Relaxed structures from a DFT study of a P vacancy near the interface of HfO2 on In-terminated InP(001)

They can include metastable forms and reference structures, such as a clean host or a free molecule. Learned potentials proposed many of the starting structures, and made any amorphous part.

A periodic cell (H2Hf40In48O91P39, charge -2, net moment 1 μB), relaxed in HSE06:
220
Lattice="11.8136 0 0 0 11.8136 0 -0.8021 0.7051 27.9106" pbc="T T T"
H 9.414 10.582 0.017
O 1.349 1.617 0.216
In 9.036 5.674 0.271
In 11.773 8.886 0.297
In 4.761 9.107 0.296
In 8.534 0.095 0.712
In 11.478 3.089 0.799
In 2.71 0.171 1.195
P 7.027 4.621 1.592
P 1.335 4.792 1.673
P 10.073 7.542 1.678
P 6.776 10.393 1.775
P 4.345 1.902 1.915
P 1.253 10.205 2.107
P 9.965 1.608 2.163
In 8.424 8.985 3.124
In 11.598 6.095 3.218
In 5.27 6.317 3.19
In 3.182 8.572 3.181
In 8.399 3.24 3.329
In 2.649 3.307 3.26
In 5.635 0.159 3.365
In 11.532 11.838 3.438
P 1.238 1.646 4.71
P 10.037 4.646 4.713
P 1.267 7.545 4.714
P 7.066 7.479 4.693
P 9.95 10.362 4.737
P 7.083 1.652 4.832
P 4.165 4.617 4.808
P 4.12 10.466 4.768
In 11.499 3.096 6.144
In 2.64 6.059 6.232
In 8.552 6.072 6.204
In 5.647 9.005 6.185
In 11.539 8.966 6.163
In 2.646 11.949 6.21
In 8.586 11.933 6.208
In 5.584 3.112 6.258
P 4.099 1.633 7.706
P 10.066 1.598 7.68
P 1.138 4.574 7.666
P 7.075 4.594 7.719
P 10.051 7.528 7.678
P 4.133 7.552 7.7
P 1.142 10.486 7.685
P 7.123 10.456 7.695
In 2.616 3.135 9.135
In 8.568 3.079 9.122
In 11.505 6.056 9.146
In 2.622 9.01 9.149
In 5.617 11.952 9.08
In 5.582 6.071 9.183
In 8.598 8.983 9.169
In 11.509 11.937 9.201
P 7.085 1.579 10.584
P 1.158 1.68 10.635
P 10.035 4.562 10.594
P 7.109 7.517 10.649
P 4.131 10.522 10.561
P 4.024 4.638 10.658
P 1.132 7.546 10.654
P 10.09 10.392 10.703
In 5.535 3.067 11.948
In 5.601 9.054 12.01
In 8.548 11.876 12.048
In 2.683 12.019 12.01
In -0.246 3.223 12.118
In 8.578 5.988 12.102
In 2.525 6.103 12.21
In -0.321 8.885 12.298
P 10.003 1.657 13.41
P 6.985 4.497 13.426
P 4.112 7.689 13.528
P 1.317 10.521 13.501
P 4.158 1.634 13.574
P 7.043 10.463 13.565
P 9.988 7.313 13.731
P 0.964 4.748 13.761
In 2.842 3.423 14.744
In 11.357 11.846 14.684
In 8.316 2.874 14.819
In 5.623 6.113 14.781
In 8.41 8.87 14.991
In 5.775 12.095 15.041
In 2.991 9.383 15.063
O 10.18 10.175 15.159
O 3.992 5.062 15.585
O 9.477 4.29 15.846
In 11.011 6.007 15.774
O 7.202 1.494 15.903
O 7.073 7.164 15.872
O 4.478 10.638 16.002
H 2.168 8.928 16.498
O -0.394 7.943 16.713
O -0.217 11.825 16.739
O 2.515 3.077 16.79
Hf 10.708 9.863 17.045
O 0.958 5.653 17.11
O 8.61 9.043 17.135
Hf 3.119 5.113 17.422
O 5.057 1.162 17.605
O 6.994 3.628 17.688
Hf 8.923 4.087 17.753
O 2.998 7.113 17.839
O 6.809 11.25 17.779
O 9.092 2.046 17.888
O -0.071 2.823 17.941
O 10.257 5.744 17.85
Hf 7.188 7.421 17.859
Hf 4.83 10.871 17.947
Hf 7.087 1.531 18.149
Hf 3.396 2.029 18.246
Hf 0.978 7.556 18.212
O 4.395 3.874 18.336
O 5.82 8.827 18.258
O 0.597 9.551 18.311
O 9.744 11.122 18.309
Hf 10.904 1.082 18.375
O 5.478 6.336 18.375
O 2.927 11.798 18.404
Hf 0.068 4.557 18.778
O 7.851 5.617 18.897
Hf 8.088 10.2 19.044
O 2.04 4.843 19.188
Hf 5.984 4.582 19.444
Hf 4.242 7.674 19.422
O 8.499 7.99 19.386
O 3.969 9.786 19.516
O 9.919 4.179 19.57
O 0.432 11.897 19.595
Hf 1.858 10.453 19.671
O 6.295 2.604 19.834
O -0.227 6.836 19.819
O 2.129 8.19 19.928
O 7.704 12.289 19.882
Hf 9.514 6.327 19.986
O 3.09 2.484 20.15
O 10.382 1.491 20.483
O 4.145 5.63 20.5
O 6.785 9.837 20.634
O 9.462 10.163 20.617
O 5 12.124 20.667
O 0.305 4.069 20.753
Hf 2.304 4.314 21.164
O 0.536 9.907 21.318
Hf 10.944 11.478 21.254
Hf 6.752 1.43 21.417
Hf 10.225 3.293 21.447
O 4.838 8.011 21.363
Hf 4.955 10.23 21.423
O 6.498 5.025 21.462
O 2.825 11.113 21.471
O 9.307 5.249 21.707
Hf 1.022 7.809 21.735
Hf 3.395 1.278 21.774
O 8.239 2.77 22.04
Hf 8.184 9.945 22.156
O 1.982 2.688 22.293
Hf 5.005 6.133 22.339
O 1.828 5.983 22.352
O 5.028 2.117 22.529
O 8.188 8.032 22.536
O 6.72 11.46 22.608
O 0.42 12.272 22.599
O -0.433 7.75 22.942
O 2.324 8.794 22.938
O 9.678 11.212 22.851
O 3.959 4.523 23.069
O -0.621 3.321 23.161
Hf 7.887 4.645 23.176
Hf 1.614 10.704 23.258
O 4.65 10.2 23.4
O 2.718 0.749 23.721
O 6.515 6.06 23.841
Hf 0.746 2.083 23.883
O 4.013 6.804 24.126
O 9.073 5.998 24.329
O 7.992 9.91 24.294
O -0.068 10.062 24.313
Hf 4.66 3.044 24.439
O 6.611 3.282 24.355
Hf 2.175 5.717 24.457
Hf 8.025 7.803 24.512
O 9.001 3.518 24.609
O 2.133 3.625 24.645
Hf 6.209 10.969 24.64
O 10.807 0.934 24.753
O 0.125 5.946 24.849
O 5.983 8.45 24.762
Hf 3.751 8.832 24.785
Hf 9.861 10.84 24.84
O 5.196 0.959 24.926
Hf -0.127 8.088 24.936
O 2.443 10.389 25.097
O 1.941 7.664 25.239
Hf 10.362 4.774 25.346
O 7.951 12.116 25.266
O 9.768 8.641 25.359
Hf 7.887 2.209 25.682
Hf 5.5 6.553 25.704
O 1.394 1.285 25.845
Hf 3.38 12.116 25.767
O -0.108 3.303 25.864
O 5.015 4.611 25.979
O 4.776 10.466 26.053
O 3.697 2.44 26.37
O 7.343 6.894 26.407
Hf -0.616 1.249 26.637
Hf 1.831 3.313 26.635
O 2.226 5.272 26.611
O 4.191 7.757 26.613
O 10.651 11.123 26.801
O 9.466 2.161 26.982
O 0.139 8.224 27.047
O 6.727 2.275 27.34
O 9.73 5.122 27.252
In 2.044 7.28 27.543
O 3.055 11.731 27.7
In 5.125 3.516 27.86

A periodic cell (H2Hf40In48O91P39, charge -3), relaxed in HSE06:
220
Lattice="11.8136 0 0 0 11.8136 0 -0.8021 0.7051 27.9106" pbc="T T T"
In 2.446 6.051 0.133
H 9.392 10.624 0.067
O 1.298 1.632 0.213
In 9.175 5.598 0.161
In 11.751 8.813 0.34
In 5.533 9.398 0.462
In 8.666 0.228 0.747
In 11.435 3.014 0.737
In 5.047 6.712 0.956
In 2.755 0.076 1.196
P 7.038 4.668 1.312
P 9.956 7.561 1.65
P 4.228 1.982 1.834
P 1.067 4.724 1.885
P 1.064 10.351 2.078
P 6.947 10.765 2.052
P 9.879 1.798 2.241
In 3.019 8.662 3.124
In 8.233 3.438 3.326
In 11.426 6.239 3.336
In 8.329 9 3.299
In 2.684 3.423 3.384
In 11.449 0.172 3.455
In 5.476 0.377 3.504
P 4.221 4.961 4.635
P 6.777 7.457 4.564
P 1.159 1.773 4.742
P 9.861 4.784 4.771
P 1.124 7.684 4.778
P 9.887 10.494 4.771
P 3.97 10.608 4.797
P 6.956 1.879 4.892
In 11.388 3.224 6.147
In 5.563 9.079 6.1
In 8.465 0.253 6.197
In 5.378 3.389 6.222
In 2.589 6.13 6.158
In 8.335 6.292 6.177
In 11.43 9.084 6.234
In 2.566 0.279 6.265
P 9.97 1.702 7.685
P 4.024 1.799 7.724
P 1.055 4.693 7.652
P 6.97 4.726 7.738
P 9.92 7.63 7.702
P 4.04 7.653 7.681
P 1.066 10.601 7.728
P 7.009 10.557 7.666
In 5.53 0.254 9.053
In 8.463 3.19 9.105
In 2.51 3.252 9.143
In 11.408 6.154 9.129
In 2.552 9.093 9.146
In 5.476 6.188 9.185
In 8.484 9.102 9.165
In 11.416 12.043 9.213
P 7.015 1.659 10.586
P 9.963 4.638 10.595
P 4.072 10.61 10.557
P 1.082 1.771 10.658
P 3.939 4.727 10.684
P 1.058 7.619 10.656
P 7.026 7.609 10.662
P 10.011 10.473 10.711
In 5.461 3.139 11.942
In 5.53 9.138 12.018
In 8.472 11.948 12.049
In 2.616 12.087 12.004
In -0.337 3.294 12.132
In 8.51 6.071 12.091
In 2.445 6.181 12.222
In 11.419 8.95 12.291
P 9.952 1.695 13.431
P 6.935 4.552 13.421
P 4.054 7.747 13.537
P 1.274 10.569 13.503
P 4.111 1.677 13.581
P 7 10.51 13.584
P 9.951 7.346 13.735
P 0.909 4.79 13.795
In 11.318 11.881 14.697
In 8.252 2.918 14.81
In 2.795 3.45 14.757
In 5.572 6.165 14.769
In 8.385 8.903 14.987
In 2.941 9.427 15.076
In 5.722 12.129 15.055
O 10.176 10.185 15.17
O 3.974 5.072 15.593
O 9.473 4.286 15.841
In 11.036 5.987 15.756
O 7.191 1.496 15.902
O 7.048 7.184 15.861
O 4.463 10.637 16.026
H 2.153 8.943 16.519
O -0.359 7.908 16.711
O -0.17 11.794 16.746
O 2.535 3.056 16.807
Hf 10.744 9.831 17.034
O 1.002 5.617 17.142
O 8.633 9.011 17.132
Hf 3.154 5.088 17.448
O 5.078 1.125 17.608
O 7.039 3.584 17.688
Hf 8.975 4.04 17.751
O 3.023 7.093 17.845
Hf 7.216 7.385 17.845
O 6.834 11.208 17.773
O 9.132 1.997 17.888
O 10.307 5.694 17.851
O -0.036 2.778 17.952
Hf 4.853 10.836 17.966
Hf 7.123 1.485 18.133
Hf 1.001 7.514 18.229
Hf 3.418 1.993 18.254
O 4.434 3.821 18.333
O 5.85 8.783 18.266
O 0.62 9.507 18.337
O 9.773 11.088 18.285
Hf 10.944 1.035 18.389
O 5.508 6.286 18.354
O 2.96 11.759 18.439
Hf 0.115 4.515 18.792
O 7.895 5.576 18.876
Hf 8.127 10.16 19.031
O 2.086 4.787 19.218
Hf 6.036 4.522 19.411
Hf 4.281 7.629 19.419
O 8.542 7.947 19.372
O 4.002 9.735 19.532
O 9.969 4.124 19.571
O 0.481 11.843 19.606
Hf 1.899 10.386 19.695
O 6.329 2.537 19.82
O -0.197 6.773 19.827
O 2.162 8.132 19.95
O 7.749 12.23 19.867
Hf 9.548 6.283 19.983
O 3.14 2.432 20.17
O 10.446 1.44 20.503
O 4.176 5.601 20.474
O 6.844 9.775 20.634
O 9.532 10.138 20.589
O 5.045 12.047 20.665
O 0.351 4.013 20.774
Hf 2.36 4.259 21.201
O 0.595 9.849 21.345
Hf 11.027 11.425 21.276
Hf 6.79 1.354 21.396
Hf 10.297 3.244 21.448
O 6.537 4.938 21.415
O 4.902 7.958 21.354
Hf 5.015 10.159 21.452
O 2.882 11.048 21.505
O 9.347 5.17 21.688
Hf 3.427 1.208 21.782
Hf 1.101 7.746 21.787
O 8.285 2.689 22.012
Hf 8.272 9.874 22.128
O 2.017 2.62 22.317
Hf 5.05 6.059 22.298
O 1.887 5.915 22.403
O 5.071 2.021 22.528
O 8.339 7.957 22.472
O 6.782 11.376 22.6
O 0.506 12.204 22.633
O 2.404 8.742 22.948
O 9.764 11.132 22.852
O 4.001 4.435 22.999
O -0.339 7.696 23.012
Hf 7.926 4.534 23.138
O -0.558 3.289 23.198
Hf 1.707 10.637 23.311
O 4.708 10.121 23.433
O 2.788 0.708 23.784
O 6.602 5.998 23.751
Hf 0.817 2.018 23.937
O 4.103 6.733 24.082
O 6.621 3.217 24.348
O 9.163 5.868 24.259
O 8.104 9.812 24.261
Hf 4.648 2.933 24.42
O 0.045 9.973 24.375
Hf 2.283 5.642 24.535
Hf 8.156 7.705 24.455
O 9.03 3.387 24.558
Hf 6.31 10.853 24.627
O 2.292 3.5 24.695
O 6.106 8.383 24.709
O 10.912 0.824 24.774
O 0.225 5.853 24.843
Hf 9.953 10.728 24.838
O 5.27 0.852 24.939
Hf 3.841 8.717 24.859
Hf 0.004 7.987 25.003
O 2.569 10.306 25.142
Hf 10.475 4.615 25.204
O 2.041 7.572 25.23
O 8.026 12.014 25.244
O 9.867 8.533 25.37
Hf 7.904 2.113 25.635
Hf 5.635 6.42 25.605
O 0.007 3.131 25.768
Hf 3.489 12.006 25.848
O 4.927 4.543 25.862
O 1.49 1.119 25.983
O 4.947 10.388 26.129
O 7.482 6.769 26.287
O 3.784 2.308 26.424
O 4.383 7.586 26.557
Hf -0.574 1.136 26.671
Hf 1.896 3.156 26.698
O 2.119 5.127 26.689
O 10.65 11.014 26.8
O 9.51 2.086 26.963
O 9.867 5.035 27.118
O 0.207 8.085 27.172
O 6.773 2.243 27.289
In 5.165 3.471 27.808
O 3.247 11.56 27.826

A periodic cell (H2Hf40In48O91P39, charge -4, net moment 1 μB), relaxed in HSE06:
220
Lattice="11.8136 0 0 0 11.8136 0 -0.8021 0.7051 27.9106" pbc="T T T"
O 1.348 1.633 0.201
In 9.124 5.562 0.218
In 11.746 8.821 0.318
In 5.256 9.17 0.374
In 8.614 0.147 0.735
In 11.517 3.087 0.851
In 2.767 0.127 1.195
P 7.122 4.579 1.442
P 9.991 7.544 1.664
P 1.236 4.813 1.783
P 4.28 1.971 1.88
P 6.888 10.629 1.94
In 4.519 6.94 2.07
P 1.112 10.334 2.075
P 9.969 1.661 2.19
In 8.337 8.977 3.237
In 8.346 3.292 3.285
In 2.682 3.426 3.349
In 11.485 6.148 3.273
In 5.563 0.309 3.441
In 2.815 8.804 3.398
In 11.488 0.115 3.495
P 6.811 7.428 4.557
P 4.241 4.921 4.651
P 1.196 1.747 4.754
P 9.912 4.715 4.753
P 9.892 10.442 4.78
P 7.005 1.807 4.889
P 1.061 7.595 4.87
P 4.041 10.61 4.853
In 8.372 6.223 6.14
In 5.611 9.024 6.118
In 8.494 0.208 6.207
In 11.42 3.187 6.152
In 5.426 3.328 6.201
In 2.626 6.083 6.186
In 2.581 0.264 6.287
In 11.395 9.056 6.28
P 9.997 1.667 7.698
P 4.06 1.765 7.738
P 1.082 4.652 7.675
P 6.997 4.684 7.732
P 4.066 7.623 7.699
P 9.915 7.569 7.726
P 7.038 10.517 7.688
P 1.08 10.568 7.739
In 8.489 3.158 9.107
In 11.433 6.119 9.14
In 5.557 12.031 9.064
In 2.544 3.217 9.152
In 5.509 6.147 9.183
In 2.572 9.066 9.153
In 8.499 9.057 9.184
In 11.437 12.016 9.225
P 7.035 1.634 10.595
P 9.98 4.611 10.606
P 4.089 10.583 10.569
P 1.106 1.744 10.668
P 3.964 4.702 10.693
P 1.077 7.595 10.666
P 7.036 7.576 10.681
P 10.028 10.444 10.721
In 5.482 3.115 11.951
In 5.544 9.114 12.03
In 2.638 12.067 12.014
In -0.313 3.274 12.134
In 8.529 6.046 12.1
In 8.49 11.926 12.056
In 2.467 6.158 12.228
In 11.439 8.931 12.297
P 9.967 1.683 13.43
P 6.949 4.536 13.43
P 1.289 10.554 13.509
P 4.125 1.664 13.592
P 4.067 7.73 13.551
P 7.009 10.499 13.591
P 9.964 7.336 13.739
P 0.923 4.777 13.795
In 11.333 11.874 14.694
In 8.273 2.908 14.816
In 2.808 3.444 14.76
In 5.592 6.152 14.781
In 8.397 8.896 14.99
In 2.956 9.418 15.084
In 5.738 12.121 15.068
O 10.18 10.186 15.167
O 3.983 5.068 15.591
O 9.479 4.287 15.84
In 11.037 5.995 15.762
O 7.203 1.498 15.903
O 7.064 7.183 15.865
O 4.468 10.635 16.03
H 2.15 8.944 16.521
O -0.36 7.925 16.706
O -0.176 11.807 16.744
O 2.533 3.067 16.809
Hf 10.739 9.845 17.039
O 1.002 5.635 17.131
O 8.636 9.023 17.134
Hf 3.155 5.102 17.446
O 5.08 1.142 17.596
O 7.036 3.607 17.683
Hf 8.968 4.06 17.752
O 10.301 5.712 17.839
O 3.028 7.106 17.837
O 6.833 11.227 17.769
O 9.126 2.017 17.887
O -0.048 2.8 17.944
Hf 7.222 7.401 17.853
Hf 4.854 10.854 17.971
Hf 7.119 1.507 18.139
Hf 1.005 7.532 18.219
Hf 3.423 2.009 18.254
O 4.434 3.841 18.332
O 5.51 6.305 18.348
O 5.859 8.803 18.271
O 0.614 9.524 18.328
O 9.77 11.105 18.29
Hf 10.938 1.055 18.388
O 2.957 11.778 18.425
Hf 0.11 4.535 18.789
O 7.891 5.594 18.886
Hf 8.119 10.18 19.039
O 2.083 4.814 19.21
Hf 6.027 4.554 19.43
Hf 4.28 7.642 19.423
O 8.541 7.963 19.378
O 3.994 9.75 19.519
O 9.961 4.154 19.57
O 0.473 11.866 19.598
Hf 1.891 10.411 19.689
O 6.328 2.569 19.819
O -0.2 6.791 19.815
O 2.158 8.152 19.935
O 7.739 12.255 19.863
Hf 9.545 6.298 19.996
O 3.138 2.453 20.16
O 10.43 1.456 20.489
O 4.192 5.626 20.469
O 6.835 9.795 20.63
O 9.512 10.149 20.597
O 5.037 12.073 20.64
O 0.347 4.03 20.759
Hf 2.357 4.278 21.195
O 0.58 9.871 21.321
Hf 11.005 11.444 21.271
Hf 6.785 1.39 21.405
O 6.542 4.979 21.429
O 4.886 7.984 21.357
Hf 5.005 10.19 21.435
Hf 10.28 3.261 21.451
O 2.871 11.069 21.486
O 9.351 5.201 21.702
Hf 3.426 1.232 21.781
Hf 1.076 7.766 21.764
O 8.278 2.718 22.012
Hf 8.247 9.893 22.143
O 2.013 2.639 22.297
Hf 5.049 6.088 22.325
O 1.865 5.938 22.369
O 5.07 2.047 22.519
O 8.28 7.977 22.496
O 6.77 11.413 22.582
O 0.485 12.226 22.613
O 2.375 8.76 22.941
O 9.742 11.151 22.851
O 4.002 4.454 22.976
O -0.382 7.72 22.959
O -0.561 3.276 23.163
Hf 7.921 4.582 23.168
Hf 1.678 10.662 23.296
O 4.703 10.161 23.406
O 2.77 0.719 23.75
O 6.568 6.01 23.799
Hf 0.812 2.037 23.924
O 4.058 6.742 24.088
O 6.636 3.239 24.331
O 9.132 5.92 24.304
O 8.048 9.847 24.268
O 0.006 10.005 24.341
Hf 4.666 2.987 24.439
Hf 2.234 5.67 24.509
Hf 8.093 7.736 24.486
O 9.04 3.441 24.562
Hf 6.273 10.921 24.621
O 2.278 3.542 24.662
O 6.05 8.383 24.705
O 10.899 0.858 24.76
O 0.183 5.888 24.825
Hf 3.808 8.757 24.818
Hf 9.919 10.775 24.846
O 5.251 0.908 24.921
Hf -0.058 8.027 24.973
O 2.532 10.343 25.119
O 1.991 7.606 25.235
O 8.021 12.056 25.209
Hf 10.442 4.669 25.284
O 9.82 8.59 25.348
Hf 7.918 2.143 25.64
Hf 5.566 6.499 25.683
O 0.002 3.194 25.767
Hf 3.459 12.051 25.832
O 1.476 1.189 25.916
O 4.982 4.567 25.891
O 4.903 10.424 26.078
O 7.427 6.834 26.35
O 3.774 2.362 26.41
O 4.271 7.691 26.534
O 2.188 5.193 26.626
Hf -0.577 1.194 26.656
Hf 1.903 3.225 26.671
O 10.662 11.069 26.805
O 9.508 2.116 26.928
O 0.171 8.179 27.072
O 9.865 5.053 27.178
O 6.763 2.202 27.274
In 1.99 7.114 27.731
In 5.224 3.497 27.849
O 3.18 11.622 27.773
H 8.559 11.303 27.875

A periodic cell (H2Hf40In48O91P39, charge -3), relaxed in HSE06:
220
Lattice="11.8136 0 0 0 11.8136 0 -0.8021 0.7051 27.9106" pbc="T T T"
H 9.38 10.56 0.002
O 1.34 1.616 0.207
In 9.117 5.543 0.207
In 11.736 8.794 0.299
In 5.442 9.319 0.353
In 8.703 0.195 0.686
In 11.545 3.108 0.846
In 2.772 0.118 1.191
P 7.089 4.599 1.435
P 9.981 7.538 1.647
P 1.252 4.845 1.763
P 4.264 1.985 1.858
In 4.215 7.32 1.899
P 6.968 10.709 1.943
P 1.118 10.318 2.065
P 9.995 1.7 2.19
In 8.358 8.993 3.238
In 8.329 3.312 3.271
In 2.675 3.442 3.341
In 11.475 6.15 3.255
In 5.549 0.338 3.418
In 11.5 0.13 3.49
In 2.698 8.909 3.598
P 6.8 7.459 4.527
P 4.228 4.96 4.613
P 1.196 1.766 4.747
P 9.903 4.727 4.738
P 9.897 10.467 4.772
P 6.995 1.821 4.871
P 1.005 7.574 4.922
P 4.061 10.654 4.89
In 11.411 3.202 6.148
In 8.358 6.24 6.117
In 5.625 9.032 6.131
In 8.487 0.229 6.203
In 5.428 3.368 6.169
In 2.63 6.081 6.2
In 2.572 0.307 6.308
In 11.365 9.087 6.311
P 9.991 1.684 7.689
P 4.066 1.81 7.723
P 1.074 4.66 7.672
P 6.991 4.707 7.714
P 4.062 7.639 7.693
P 9.888 7.58 7.721
P 7.039 10.538 7.686
P 1.077 10.589 7.739
In 5.551 0.244 9.055
In 8.48 3.177 9.097
In 11.422 6.135 9.133
In 2.538 3.234 9.158
In 5.504 6.162 9.181
In 2.567 9.081 9.154
In 8.487 9.073 9.193
In 11.428 12.034 9.227
P 7.032 1.652 10.586
P 9.973 4.624 10.597
P 4.085 10.604 10.556
P 1.1 1.757 10.665
P 3.961 4.718 10.688
P 1.068 7.609 10.656
P 7.028 7.588 10.678
P 10.023 10.458 10.717
In 5.479 3.128 11.947
In 5.535 9.131 12.023
In 2.631 12.076 12.012
In -0.321 3.287 12.13
In 8.524 6.056 12.098
In 8.485 11.941 12.052
In 2.459 6.173 12.222
In 11.433 8.941 12.297
P 9.962 1.694 13.428
P 6.946 4.545 13.427
P 4.06 7.742 13.54
P 1.282 10.563 13.507
P 4.122 1.673 13.582
P 7.006 10.508 13.583
P 9.958 7.345 13.736
P 0.918 4.789 13.789
In 2.803 3.452 14.749
In 11.325 11.88 14.694
In 8.268 2.916 14.816
In 5.584 6.163 14.771
In 8.389 8.903 14.988
In 2.949 9.424 15.079
In 5.733 12.13 15.058
O 10.175 10.19 15.167
O 3.978 5.075 15.584
O 9.476 4.295 15.844
In 11.031 5.997 15.76
O 7.198 1.502 15.903
O 7.056 7.187 15.863
O 4.466 10.64 16.021
H 2.154 8.941 16.52
O -0.366 7.923 16.707
O -0.181 11.807 16.744
O 2.532 3.067 16.799
Hf 10.735 9.845 17.036
O 0.994 5.633 17.13
O 8.631 9.024 17.133
Hf 3.151 5.099 17.437
O 5.076 1.139 17.598
O 7.031 3.603 17.687
Hf 8.963 4.058 17.754
O 3.024 7.101 17.84
Hf 7.216 7.398 17.85
O 6.831 11.224 17.771
O 9.124 2.015 17.888
O -0.045 2.794 17.944
O 10.297 5.714 17.852
Hf 4.852 10.849 17.961
Hf 7.117 1.504 18.136
Hf 3.417 2.006 18.246
Hf 1.001 7.531 18.217
O 4.429 3.839 18.33
O 5.851 8.798 18.265
O 0.615 9.522 18.327
O 9.769 11.102 18.293
Hf 10.936 1.052 18.387
O 5.505 6.302 18.355
O 2.956 11.773 18.426
Hf 0.106 4.529 18.784
O 7.886 5.59 18.888
Hf 8.118 10.175 19.034
O 2.079 4.805 19.203
Hf 6.023 4.546 19.427
Hf 4.276 7.642 19.419
O 8.537 7.96 19.375
O 3.999 9.75 19.522
O 9.959 4.145 19.57
O 0.472 11.861 19.601
Hf 1.892 10.407 19.685
O 6.322 2.563 19.821
O -0.196 6.798 19.826
O 2.159 8.152 19.937
O 7.736 12.251 19.867
Hf 9.544 6.296 19.989
O 3.131 2.445 20.157
O 10.429 1.451 20.495
O 4.183 5.612 20.478
O 6.834 9.788 20.63
O 9.514 10.141 20.596
O 5.034 12.071 20.657
O 0.344 4.025 20.758
Hf 2.351 4.267 21.179
O 0.581 9.862 21.327
Hf 11.005 11.438 21.268
Hf 6.782 1.384 21.401
Hf 10.278 3.256 21.449
O 6.534 4.97 21.436
O 4.882 7.977 21.36
Hf 5.006 10.185 21.438
O 2.871 11.055 21.494
O 9.345 5.196 21.698
Hf 1.059 7.762 21.75
Hf 3.42 1.225 21.778
O 8.277 2.713 22.015
Hf 8.25 9.881 22.137
O 2.009 2.634 22.299
Hf 5.048 6.088 22.318
O 1.855 5.932 22.361
O 5.056 2.057 22.517
O 8.276 7.965 22.495
O 6.771 11.399 22.587
O 0.487 12.215 22.616
O 9.745 11.139 22.853
O 3.97 4.472 23.011
O -0.395 7.705 22.955
O 2.354 8.735 22.966
O -0.564 3.276 23.172
Hf 7.919 4.58 23.158
Hf 1.682 10.651 23.296
O 4.695 10.151 23.415
O 2.77 0.712 23.756
O 6.571 6.015 23.801
Hf 0.804 2.026 23.92
O 4.063 6.747 24.086
O 6.627 3.237 24.318
O 9.138 5.912 24.3
O 8.063 9.829 24.269
O 0.012 9.989 24.342
Hf 4.661 2.976 24.432
Hf 2.256 5.631 24.455
Hf 8.098 7.723 24.483
O 9.034 3.432 24.562
Hf 6.287 10.899 24.614
O 2.267 3.522 24.667
O 6.048 8.393 24.721
O 10.902 0.844 24.76
O 0.2 5.864 24.813
Hf 3.808 8.743 24.819
Hf 9.928 10.76 24.842
O 5.255 0.893 24.917
Hf -0.055 8.008 24.951
O 2.542 10.331 25.129
O 8.019 12.037 25.208
Hf 10.449 4.657 25.266
O 2.002 7.563 25.269
O 9.835 8.566 25.357
Hf 7.9 2.131 25.612
Hf 5.566 6.493 25.681
O -0.007 3.174 25.779
Hf 3.462 12.049 25.823
O 1.481 1.171 25.931
O 4.979 4.564 25.887
O 4.93 10.429 26.107
O 7.426 6.826 26.345
O 3.776 2.349 26.404
O 4.262 7.679 26.547
O 2.202 5.163 26.624
Hf -0.584 1.183 26.656
Hf 1.901 3.198 26.674
O 10.676 11.051 26.805
O 9.48 2.067 26.929
O 0.205 8.168 27.072
O 9.864 5.04 27.169
O 6.767 2.211 27.26
In 2 7.054 27.601
In 5.227 3.5 27.836
O 3.208 11.612 27.783
